Computed values

TASK run on V_O near the interface of an amorphous Al2O3 layer on bixbyite In2O3(001), a-Al2O3 side, 1.9 Å from interface 1, site with 3 Al nearest neighbors (remark: one site in one model; one charge is only metastable; includes a wider rearrangement of the stack; not converged with the cell's size; a lower structure may be missing; the same calculation in HSE06 missed its lab check) finished: E(+2/0) − E_V in bixbyite In2O3 = 3.93 eV